Calculated properties

When IrNbNi4 [#216] is calculated with PBE, the net magnetic moment μ is 0.16 μ_B/atom. We ran r2SCAN on Ho2NiPdSb2 [#115] (no spin) and found that its density is 9.47 g/cm^3 and its N(E_F) is 0.205 per eV per atom.